Nb₂N (space group P3̄1m, trigonal) / DFT (r2SCAN) / frozen-ion bulk modulus K (uniform strain): 272 GPa
gas-phase reaction InMe2(OiPr) → InHMe2 + Me2CO / CCSD(T)//PBE0-D3(BJ) (remark: not checked against measurements) / enthalpy of activation at 298 K (one step): 103.5 kJ mol⁻¹
alpha-quartz SiO2 (space group P3221), vacancy of Si next to interstitial H, charge -2, spin 1/2, about C1 symmetry, nucleus: Si with 5 O at 1.63 to 1.87 Å, 1.64 Å from the atom with the most spin / r2SCAN on HSE06 geometries (remark: the isotropic part lacks core polarization) / ²⁹Si isotropic hyperfine coupling constant: 48.8 MHz / b(²⁹Si) (A∥ = a + 2b): -0.97 MHz
Al(Me-amd)I2* → AlI₂* + Me-amd* on Al/Ni-terminated NiAl(110), Me-amd: N,N'-dimethylacetamidinate / harmonic transition-state theory on rev-vdW-DF2 (remark: this method missed its lab check on barriers) / log10(k1/s⁻¹), forward step, T = 200 °C: 8.7 / log10(k1/s⁻¹), forward step, T = 300 °C: 9.4 / log10(k1/s⁻¹), forward step, T = 400 °C: 9.9 / log10 of the reverse reaction rate per site in s⁻¹ at unit coverages and 300 °C: 10.9 / log10 of the probability of reaction per surface impingement from the gas at 300 °C: 0.0
O₂ molecule at an interstitial site in amorphous InGaZnO with an In:Ga:Zn ratio of 1:2:1, site bordering a void, geometry at charge 0: spin-triplet O₂, both O atoms without metal bonds / DD-PBE0 (remark: a learned potential made the glass; not checked against measurements, and a related check on crystals missed; one site in one model) / (0/-) level's depth below the conduction band minimum: 1.20 eV
Lu₂Ni₁₂P₇ (space group P6̄, hexagonal), structure optimized with r2SCAN / LAK + Boltzmann transport with a constant mean free path (remark: the same calculation in r2SCAN missed its lab check; a component's sign depends on the scattering that is assumed; so anisotropic that a polycrystal's value can lie far from the mean) / normal Hall coefficient at 295 K (low field along a, negative for n-type conduction): 0.142 ×10⁻¹⁰ m³/C / 295 K low-field ordinary Hall coefficient (B along c, electrons negative, holes positive): 12.7 ×10⁻¹⁰ m³/C / ordinary Hall coefficient R0 in the weak-field limit at 295 K, averaged over directions (negative for electron-like carriers): 4.34 ×10⁻¹⁰ m³/C
lone Rh adatom at a B-type step edge on the Rh(111) surface / transition-state theory on PBEsol (remark: the same calculation in r2SCAN+rVV10 missed its lab check on barriers) / interlayer mass-transport rate per path, hopping mechanism, downward, at 25 °C: 160 s⁻¹ / interlayer mass-transport rate per path, hopping mechanism, downward, at 100 °C: 16000 s⁻¹ / interlayer mass-transport rate per path, hopping mechanism, downward, at 250 °C: 3.3e+06 s⁻¹ / interlayer mass-transport rate per path, hopping mechanism, downward, at 400 °C: 6.2e+07 s⁻¹
clean surface of InGaZnO₄ in the amorphous phase, surface Ga atom (bonded to 3 O, and to C of the adsorbate; 1.8 Å below the adsorbate-free surface's top heavy atom) beside intact adsorbed CO, surface coverage 0.86 nm⁻² / r2SCAN on r2SCAN+rVV10 geometries (remark: one small patch, and a learned potential made the glass; a bond of the surface opens) / Bader effective charge of gallium in the ground state: 1.59 e / net Bader charge of the core-ionized gallium atom, core-hole charge included: 1.88 e
Th solute atom at the Σ3 (111) symmetric tilt grain boundary about [11̄0] in fcc Ir, lowest-energy site, one solute atom per 0.77 nm² / DFT (r2SCAN) / shortest Th-Ir distance from the solute: 2.79 Å / net Bader charge of the Th solute: 1.68 e / V_Vor(Th solute): 15.7 Å3
gaseous OsCl⁻, quintet, anion of: osmium monochloride / ωB97X-D3(BJ) / ZPE correction: 0.016 eV / ωe: 260 cm-1
ruthenium deposition on Ru(0001) by thermal ALD, pulsing 1,1′-diethylruthenocene, CH₃CH₂I and H₂ in turn, doses: 10 Pa for 2 s then 100 Pa for 10 s then 100 Pa for 10 s, with 5 s purges / a mean-field microkinetic model on r2SCAN+rVV10//rev-vdW-DF2 (worse than guessing on published processes) (remark: this model missed its lab check; the model has no sink for the precursor's carbon, so any that stays limits growth; self-limited growth, with solid C favoured) / net Ru GPC at 400 °C: 0.67 atoms/nm²
gaseous W(NtBu), name: (tert-butylimido)tungsten / binary-encounter-Bethe (BEB) theory on Hartree-Fock orbitals with an ωB97M-V threshold (remark: not checked against measurements; Hartree-Fock's electronic state may differ from DFT's) / total electron impact ionisation cross-section at 50 eV: 16.9 Å² / total electron impact ionisation cross-section at 70 eV: 17.7 Å² / total electron impact ionisation cross-section at 100 eV: 17.0 Å² / total electron impact ionisation cross-section at 200 eV: 13.4 Å² / total electron impact ionisation cross-section at 500 eV: 7.83 Å² / total electron impact ionisation cross-section at 1000 eV: 4.74 Å²
the aqueous cleavage of the Si-N bond of Si(NH2)2(OH)-NHSiH3 (a cluster model of silicon nitride) by water (helped by HF), 3 further explicit waters, etchant at 1 mol/L, associative path / PBE0-D3(BJ)/SMD//B3LYP-D4 (remark: this method missed its lab check) / ΔG(TS4) vs. separated reactants (Si–N cleavage, 25 °C): -8.5 kJ mol⁻¹ / Gibbs free energy of the product complex relative to the separated reactants at 25 °C: -73.5 kJ mol⁻¹
YRh3 (space group P63/mmc), r2SCAN structure / r2SCAN with spin–orbit coupling + Boltzmann transport with a constant relaxation time (remark: the same calculation in r2SCAN missed its lab check on Hall coefficients for a constant mean free path) / normal Hall coefficient at 295 K (low field along a, negative for n-type conduction): -1.31 ×10⁻¹⁰ m³/C / 295 K low-field ordinary Hall coefficient (B along c, electrons negative, holes positive): 2.26 ×10⁻¹⁰ m³/C / ordinary Hall coefficient R0 in the weak-field limit at 295 K, averaged over directions (negative for electron-like carriers): -0.123 ×10⁻¹⁰ m³/C
monoclinic HfO2 (space group P21/c), Sr on Hf's site, with the pure elements as reservoirs / hybrid DFT (HSE06) (remark: a hybrid suits this metal reservoir poorly; not checked against measurements) / defect formation enthalpy with the Fermi energy at midgap: 4.88 eV / stable charge state q at midgap EF: -2 e / formation energy at the VBM for charge state 0: 8.10 eV / formation energy at the VBM for charge state -2: 10.56 eV
amorphous In-Ga-Zn oxide (In:Ga:Zn = 4:2:3), O atom (neighbours Ga at 1.83 Å (which has 3 O), Zn at 2.17 Å (4 O), In at 2.21 Å (5 O), In at 2.22 Å (6 O); 3.08 Å from the defect) at an O vacancy (charge +1; the missing O was bonded to 1 In, 1 Ga and 2 Zn; nearest metals Ga at 1.7 Å, Zn at 2.1 Å, Zn at 2.2 Å, In at 2.4 Å and Zn at 3.5 Å) / DFT (r2SCAN) (remark: a learned potential made the glass; this form is never the stable one in HSE06) / s-orbital spin population in the atom's PAW sphere: 0.003 electrons / on-site p spin magnetisation within the PAW radius: 0.056 electrons
twin boundary on (202̄3) in WC-type TaN / RPBE (remark: not checked against measurements; a lower structure may exist) / specific grain boundary energy: 2.000 J/m²
a free-standing (010) film of 3 cation layers cut from brookite (Pbca) TiO2, indexed on a 9.2 × 5.4 × 5.1 Å cell, bare / r2SCAN+rVV10 (remark: this method missed its lab check) / interlayer relaxation between cation layers 1 and 2 relative to the bulk (numbered from the surface, averaged over both faces): -1.3 %
a-MgSiO₃, reaction Si-O + H2O → Si-OH + H-O of one molecule with one Si-O bond, at one 1.71 Å bond selected for low product energy, attacked Si coordinated by 4 O, leaving O by 2 Si and 1 Mg, its other bonds at 112° and 112° to the breaking bond / PBE0-D3(BJ) on r2SCAN+rVV10 geometries (remark: barely checked against measurements; a learned potential made the glass; other bonds change too; probably about 0.2 eV too low, to judge by coupled cluster on molecules; the search is unsure in glasses with a metal; counted from a lower form of the glass) / E(TS) − E(free molecule) − E(empty glass): 2.05 eV
beta-Ga₂O₃, iron substituting for gallium (Fe_Ga), octahedral Ga site, neutral charge state with 5 unpaired electrons, defect concentration 1×10²⁰ cm⁻³ / PBEsol (partly with r2SCAN force constants) + T-matrix and Boltzmann transport (remark: the same calculation in r2SCAN missed its lab check; leaves out scattering by the defect's spin or reorientation; the change in the bonds probably reaches beyond the atoms calculated; the longest shear waves are probably too slow) / average inverse phonon lifetime due to defects at 1 THz: 0.019 ns⁻¹
SnO₂:S (P42/mnm, 3.12% of the O sublattice, [S] = 1.7×10²¹ cm⁻³), periodic array of neutral dopants, at the undoped r2SCAN lattice, site symmetry m, no spin-orbit coupling / HSE06 on r2SCAN geometries (remark: not checked against measurements; another form is close in energy, and other methods may prefer it) / theoretical mean energy of the lowest impurity band in the gap (above the valence band edge): 0.19 eV / theoretical bottom of the lowest impurity band in the gap (above the valence band edge): 0.08 eV / theoretical top of the lowest impurity band in the gap (above the valence band edge): 0.28 eV / filling of the lowest impurity band in the gap: 100 % / share on S of the lowest impurity band in the gap: 23 % / share on S's neighbors of the lowest impurity band in the gap: 10 %
gaseous TiCpCl3⁺, doublet, cation of: trichloro(cyclopentadienyl)titanium / ωB97X-D3(BJ) / smallest Cl–Ti–Cp(centroid) angle: 106 deg / largest Cl–Ti–Cg angle (Cg = Cp ring centroid): 115 deg
a-InGaZnO (In:Ga:Zn = 1:3:2), Ga atom (bonded to 4 O; 3.49 Å from the defect) at an O vacancy holding two H (charge +2; as one H on metal and a hydroxyl; the missing O was bonded to 1 In, 1 Ga and 2 Zn; nearest metals Ga at 1.7 Å, Zn at 2.1 Å, Zn at 2.3 Å, In at 2.8 Å and Ga at 3.5 Å) / DFT (r2SCAN) (remark: not checked against measurements; a learned potential made the glass; without the cell's charged background, about 0.2 eV higher per unit of positive charge; with the core hole its sign may differ) / initial-state Ga 1s binding energy relative to the average for gallium in the defect-free film: 0.33 eV / initial-state Ga 1s core-level binding energy shift relative to the same atom in the defect-free structure: 0.06 eV
gas-phase reaction AlCl2(NEtMe) → AlCl2(NHMe) + C2H4 / transition-state theory on CCSD(T)//PBE0-D3(BJ) (remark: not checked against measurements) / log10 of the high-pressure-limit rate constant in s⁻¹ at 200 °C: -21.8 / log10 of the high-pressure-limit rate constant in s⁻¹ at 300 °C: -15.7 / log10 of the high-pressure-limit rate constant in s⁻¹ at 400 °C: -11.4
SiBrCl₂(a) → SiBrCl(a) + Cl(a) on the Si-terminated (111) face of TiSi₂, Strukturbericht C54 / rev-vdW-DF2 / d(Cl–Si) at the transition state for the bond being cleaved: 2.85 Å / abs(ν_imag) at the TS, rigid slab: 55 cm-1 / net atomic Bader charges summed over the adsorbate in the transition state: -0.83 e / ZPE difference between transition state and initial state: -0.01 eV
HCOO(a) → HCO(a) + O(a) on the Ni(111) facet / rev-vdW-DF2 (remark: this method missed its lab check) / activation energy from the adsorbed reactant: 1.04 eV
a-InGaZnO (In:Ga:Zn = 1:3:6), Ga atom (with a share of the trapped electrons; neighbours O at 1.97, 1.97 and 1.98 Å; H at 1.88 Å; nearest metal Zn at 2.37 Å; 1.82 Å from the defect) at an O vacancy holding one H (charge -1; as H on metal; the missing O was bonded to 2 Ga and 1 Zn; nearest metals Ga at 1.8 Å, Zn at 2.0 Å, Ga at 2.4 Å, Zn at 2.5 Å and Zn at 3.1 Å) / LAK on r2SCAN geometries (remark: such values missed their lab check; a learned potential made the glass; it may ionize in a larger cell; metals trap two of the electrons, and in HSE06 such forms are almost never as stable as charge +1) / ⁷¹Ga QCC (C_Q): -20.0 MHz / electric field gradient asymmetry parameter: 0.18
a-InGaZnO (In:Ga:Zn = 4:1:1), O atom (bonded to 3 In and 1 Zn at 1.92 to 2.24 Å), no defects, quench #4 / DFT (r2SCAN) (remark: such values missed their lab check; a learned potential made the glass) / ¹⁷O quadrupolar coupling constant C_Q: 2.54 MHz / electric field gradient asymmetry parameter: 0.34
Si–N bond cleavage by HF at Si(OH)₂-NH in the Si(OH)₂NH(SiH₂NH) ring (silicon nitride cluster model) in aqueous solution, 1 M etchant, +3 explicit H2O, direct reaction, no adduct formed / ωB97M-V/C-PCM//B3LYP-D4 (remark: this method missed its lab check; ωB97M-V's Si-N barriers are far below those from measured etch rates) / largest free energy barrier at 25 °C measured from the reactants or any preceding on- or off-pathway minimum: 57.6 kJ mol⁻¹ / log10 of the Eyring rate constant per bond (s⁻¹) at 25 °C and 1 M etchant: 2.7
zinc-blende SiGe (space group F4̄3m, cubic), boron substituting for germanium next to a vacant silicon site (B_Ge–Va_Si), ordered compound, not a random alloy, M_tot(q = 0) = 1 μB, M_tot(q = -1) = 2 μB / HISS (remark: the spin is unsure; such values missed their lab check) / reorganisation energy λ for q = 0, starting at the q = -1 equilibrium geometry: 0.12 eV / Huang–Rhys factor S for relaxation in charge state 0 from the geometry of charge state -1: 12 / ħω_eff, charge state q = 0, along the 0/-1 configuration coordinate: 11 meV / reorganisation energy λ for q = -1, starting at the q = 0 equilibrium geometry: 0.17 eV / Huang–Rhys factor S for relaxation in charge state -1 from the geometry of charge state 0: 15 / ħω_eff, charge state q = -1, along the 0/-1 configuration coordinate: 12 meV
a-Al₂Ti, generated by melt quenching / r2SCAN on PBEsol geometries (remark: a learned potential made the glass) / density of states at the Fermi level: 0.61 states/(eV atom) / energy above the Cmmm crystal: 0.253 eV/atom
HCO* → CO* + H* on the Mo/Si-terminated (110) surface of tetragonal MoSi₂ / r2SCAN+rVV10//rev-vdW-DF2 (remark: the same calculation in rev-vdW-DF2 missed its lab check) / activation energy from the adsorbed reactant: 1.20 eV